First-principles data

DFT-r2SCAN run on cubic Hf2Mn (No. 227) finished: volumetric mass density = 11.96 g/cc, energy above the lowest-energy combination of other phases = 35 meV per atom, E_coh per atom = 5.42 eV/atom, electronic DOS g(EF) = 0.71 per eV per atom
DFT-r2SCAN run on monoclinic Ru2Ir3 (No. 15) finished: volumetric mass density = 18.57 g/cc, energy above the lowest-energy combination of other phases = 17 meV per atom, E_coh per atom = 6.82 eV/atom, electronic DOS g(EF) = 0.92 per eV per atom
DFT-r2SCAN run on hexagonal TlHf3N2 (No. 194) finished: volumetric mass density = 14.06 g/cc, energy above the lowest-energy combination of other phases = 72 meV per atom, E_coh per atom = 6.39 eV/atom, electronic DOS g(EF) = 0.44 per eV per atom
DFT-r2SCAN run on trigonal Ni2V4O9 (No. 165) finished: volumetric mass density = 5.32 g/cc, energy above the lowest-energy combination of other phases = 20 meV per atom, E_coh per atom = 5.84 eV/atom
DFT-r2SCAN run on tetragonal Ag2Cu2O3 (No. 141) finished: volumetric mass density = 7.03 g/cc, energy above the lowest-energy combination of other phases = 6 meV per atom, E_coh per atom = 3.64 eV/atom
DFT-r2SCAN run on triclinic CuZn4Sn3P16O48 (No. 1) finished: volumetric mass density = 3.44 g/cc, energy above the lowest-energy combination of other phases = 71 meV per atom, E_coh per atom = 5.02 eV/atom
DFT-r2SCAN run on AgCuZnSnTe4 (I-4) finished: volumetric mass density = 5.92 g/cc, energy above the lowest-energy combination of other phases = 5 meV per atom, E_coh per atom = 2.83 eV/atom
r2SCANh run on tetragonal RhBe8Sn3Si4As16 (No. 82) finished: volumetric mass density = 4.78 g/cc, energy above the lowest-energy combination of other phases = 89 meV per atom
DFT-r2SCAN run on rhombohedral TaNb2Be9 (No. 166) finished: volumetric mass density = 5.93 g/cc, energy above the lowest-energy combination of other phases = 16 meV per atom, E_coh per atom = 4.84 eV/atom, electronic DOS g(EF) = 0.29 per eV per atom
DFT-r2SCAN run on orthorhombic Ga2Te3 (No. 44) finished: volumetric mass density = 5.37 g/cc, energy above the lowest-energy combination of other phases = 10 meV per atom, E_coh per atom = 2.88 eV/atom; vs experiment: Ga2Te3 (F-43m): cohesive energy 3.04 eV per atom (heats of formation); Ga2Te3 (α, F-43m): density 5.57 g/cm³ (300 K)
r2SCAN+rVV10 run on trigonal ordered Cd0.2Zn0.8S (No. 156) finished: volumetric mass density = 4.35 g/cc, energy above the lowest-energy combination of other phases = 23 meV per atom, E_coh per atom = 3.26 eV/atom
DFT-r2SCAN run on orthorhombic Ca2CdAs2 (No. 36) finished: volumetric mass density = 4.46 g/cc, energy above the lowest-energy combination of other phases = -54 meV per atom, E_coh per atom = 3.32 eV/atom
r2SCAN+rVV10 run on tetragonal ordered BeTe0.6Se0.4 (No. 119) finished: volumetric mass density = 4.82 g/cc, energy above the lowest-energy combination of other phases = 34 meV per atom, E_coh per atom = 3.86 eV/atom
optB86b-vdW run on monoclinic NaTlO (No. 12) finished: volumetric mass density = 7.08 g/cc, energy above the lowest-energy combination of other phases = -19 meV per atom
r2SCAN+rVV10 run on Rb2NaScBr6 (Fm-3m) finished: volumetric mass density = 3.71 g/cc, energy above the lowest-energy combination of other phases = 11 meV per atom, E_coh per atom = 3.56 eV/atom
DFT-r2SCAN run on orthorhombic Y12Pd5In (No. 71) finished: volumetric mass density = 5.97 g/cc, energy above the lowest-energy combination of other phases = 4 meV per atom, E_coh per atom = 4.63 eV/atom, electronic DOS g(EF) = 0.79 per eV per atom
DFT-r2SCAN run on orthorhombic VCrC (No. 18) finished: volumetric mass density = 6.21 g/cc, energy above the lowest-energy combination of other phases = 128 meV per atom, E_coh per atom = 5.53 eV/atom, electronic DOS g(EF) = 0.59 per eV per atom
r2SCAN+rVV10 run on tetragonal MgZn2In (No. 123), spin-restricted finished: volumetric mass density = 6.20 g/cc, E_coh per atom = 1.96 eV/atom, electronic DOS g(EF) = 0.293 per eV per atom
DFT-r2SCAN run on Sc2RhIn (P4/mmm) finished: volumetric mass density = 6.52 g/cc, energy above the lowest-energy combination of other phases = 30 meV per atom, E_coh per atom = 4.76 eV/atom, electronic DOS g(EF) = 0.62 per eV per atom
DFT-r2SCAN run on orthorhombic Ti2ZnN (No. 63) finished: volumetric mass density = 5.78 g/cc, energy above the lowest-energy combination of other phases = -8 meV per atom, E_coh per atom = 5.08 eV/atom, electronic DOS g(EF) = 0.53 per eV per atom
DFT-r2SCAN run on trigonal MoAlSi (No. 153) finished: volumetric mass density = 5.91 g/cc, energy above the lowest-energy combination of other phases = 15 meV per atom, E_coh per atom = 5.03 eV/atom, electronic DOS g(EF) = 0.55 per eV per atom
DFT-r2SCAN run on Co8Ni23Ru (P4/mmm) finished: volumetric mass density = 9.28 g/cc, energy above the lowest-energy combination of other phases = 40 meV per atom, E_coh per atom = 4.70 eV/atom, electronic DOS g(EF) = 0.96 per eV per atom
DFT-r2SCAN run on Li2Mg4Zn3 (P-3m1) finished: volumetric mass density = 3.32 g/cc, energy above the lowest-energy combination of other phases = 29 meV per atom, E_coh per atom = 1.73 eV/atom, electronic DOS g(EF) = 0.21 per eV per atom
r2SCAN+rVV10 run on monoclinic AgCd8Sb15 (No. 5) finished: volumetric mass density = 6.32 g/cc, energy above the lowest-energy combination of other phases = 84 meV per atom, E_coh per atom = 2.28 eV/atom
r2SCAN+rVV10 run on monoclinic Y4ZnI5 (No. 12) finished: volumetric mass density = 5.29 g/cc, energy above the lowest-energy combination of other phases = -4 meV per atom, E_coh per atom = 3.84 eV/atom, electronic DOS g(EF) = 0.35 per eV per atom
r2SCAN+U run on triclinic La16MgNi7Ir8O48 (No. 2) finished: volumetric mass density = 8.28 g/cc, energy above the lowest-energy combination of other phases = 1 meV per atom
DFT-r2SCAN run on trigonal MgGa36N36 (No. 156), spin-restricted finished: volumetric mass density = 6.01 g/cc, E_coh per atom = 4.34 eV/atom, electronic DOS g(EF) = 0.039 per eV per atom
DFT-r2SCAN run on orthorhombic TmZn2 (No. 74) finished: volumetric mass density = 8.81 g/cc, energy above the lowest-energy combination of other phases = -48 meV per atom, electronic DOS g(EF) = 0.46 per eV per atom
DFT-r2SCAN run on Co4GeB (Pnma) finished: volumetric mass density = 8.60 g/cc, energy above the lowest-energy combination of other phases = 83 meV per atom, E_coh per atom = 4.88 eV/atom, electronic DOS g(EF) = 0.49 per eV per atom
DFT-r2SCAN run on Th8MgC5 (C2/m) finished: volumetric mass density = 9.87 g/cc, energy above the lowest-energy combination of other phases = 14 meV per atom, E_coh per atom = 6.55 eV/atom, electronic DOS g(EF) = 0.71 per eV per atom
DFT-HSE06 run on triclinic PrB2O4Cl (No. 2) finished: volumetric mass density = 4.08 g/cc, energy above the lowest-energy combination of other phases = 2 meV per atom
rev-vdW-DF2 run on TaPtTe5 (Cmcm) finished: volumetric mass density = 8.57 g/cc, energy above the lowest-energy combination of other phases = -4 meV per atom, electronic DOS g(EF) = 0.23 per eV per atom